RPBE predicts that interstitial He at the basal ⟨a⟩ edge dislocation in Co in P63/mmc (Burgers vector 1/3⟨11-20⟩, line along ⟨1-100⟩, glide plane (0001), one defect per 8.7 Å of line) has a distance from He to its nearest atom (at the core) of 1.73 Å, a Löwdin charge of He (at the core) of 0.09 e, a Hirshfeld moment of He (at the core) of 0.01 μB, a distance of its best site from the core's centre of 4.3 Å and an excess Voronoi volume of its best site in the clean core of 3.1 %.